Calculations on Ta2MnFeRu4 (space group I4/mmm) with DFT (PBEsol) yield a magnetic moment of 0.96 μB per atom.
With optB88-vdW, we obtain for YAlO2S (space group P4mm) a calculated lowest direct bandgap of 3.372 eV.